Computed values

Compound; Symmetry; Case; Theory; Result
orthorhombic tantalum monoarsenide (TaAs); Cmcm; -; hybrid DFT (HSE06); theoretical band gap 0.00 eV
CoPtO4; I41md; spins ferromagnetic; DFT-PBEsol; net magnetic moment μ 0.25 μ_B/atom